hafnia in #29, defect pair of Y replacing Hf and a H interstitial, charge +1, spin 1/2, about C1 symmetry, nucleus: Hf with 7 O at 2.05 to 2.22 Å, 2.15 Å from the atom with the most spin by HSE06 (remark: the electron may be partly the host's own; the isotropic part lacks core polarization) => principal ¹⁷⁷Hf hyperfine value (smallest in size) -20.1 MHz, principal ¹⁷⁷Hf hyperfine value (middle in size) -21.6 MHz, principal ¹⁷⁷Hf hyperfine value (largest in size) -22.9 MHz
hafnon (hafnium orthosilicate), defect pair of N replacing O and Y replacing Hf, charge 0, spin 1, about Cs symmetry, nucleus: Hf with 7 O at 2.04 to 2.30 Å and 1 N at 2.23 Å, 2.23 Å from the atom with the most spin by HSE06 (remark: the isotropic part lacks core polarization) => principal ¹⁷⁷Hf hyperfine value (smallest in size) -14.9 MHz, principal ¹⁷⁷Hf hyperfine value (middle in size) -15.5 MHz, principal ¹⁷⁷Hf hyperfine value (largest in size) -17.4 MHz
HZO in #7, defect pair of Al replacing Zr and Si replacing Hf, polar orthorhombic phase, Hf and Zr in alternate (001) planes, charge 0, spin 1/2, about C1 symmetry, nucleus: Hf with 7 O at 2.09 to 2.25 Å, 3.66 Å from the atom with the most spin by HSE06 (remark: a lower, rearranged state exists; the isotropic part lacks core polarization) => principal ¹⁷⁷Hf hyperfine value (smallest in size) -6.79 MHz, principal ¹⁷⁷Hf hyperfine value (middle in size) -7.33 MHz, principal ¹⁷⁷Hf hyperfine value (largest in size) -7.62 MHz
aluminum nitride, defect pair of Hf replacing Al and an Al vacancy, charge +1, spin 3/2, about Cs symmetry, nucleus: Hf with 4 N at 1.96 to 2.07 Å, part of the defect, 4.47 Å from the atom with the most spin by HSE06 (remark: the ground state is unsure; the isotropic part lacks core polarization) => principal ¹⁷⁷Hf hyperfine value (smallest in size) -1.95 MHz, principal ¹⁷⁷Hf hyperfine value (middle in size) -2.68 MHz, principal ¹⁷⁷Hf hyperfine value (largest in size) -3.06 MHz